Calculated properties

Formula	Space group	System	Method	tin isomer shift referenced to SnO2 or CaSnO3 [mm/s]	Sn quadrupole splitting [mm/s]	tin electric field gradient (V_zz) [×10²¹ V/m²]	EFG asymmetry (Sn)
SnMgSb2	I-42d, no. 122	tin-119 Mössbauer spectra	r²SCAN+rVV10	1.92	-0.05	0.56	0.00
SnCoKO4	P2/m, no. 10	tin-119 Mössbauer spectra	DFT (r2SCAN)	0.39	-0.83	9.77	0.40
SnScTlTe3	P21/m, no. 11	tin-119 Mössbauer spectra	r²SCAN+rVV10	2.83	0.71	-7.89	0.76
Mn6Sn2CN	P4/mmm	119Sn Mössbauer spectrum	DFT (r2SCAN)	1.78	-0.57	6.86	0.06
SnAl2Ta5	Fmmm, no. 69	tin-119 Mössbauer spectra	DFT (r2SCAN)	1.47	-0.82	9.62	0.41
SnSr2SbS5	Cmc21, no. 36	tin-119 Mössbauer spectra	r²SCAN+rVV10	2.20	0.89	-9.85	0.74
CoSn2F6·6H2O	P-1, no. 2	tin-119 Mössbauer spectra	r²SCAN+rVV10	3.32	2.17	-26.2	0.11
BiSnInLa	Pmmm, no. 47	tin-119 Mössbauer spectra	r²SCAN+rVV10	2.50	-1.71	20.0	0.42